First-principles data

[LDA] Ga6AlInO12 (P1) (remark: doubtful: the cell and its end members may not have kept one structure): mixing energy relative to Ga3AlO6 and Ga3InO6 in the Cm structure = -1.399 meV/atom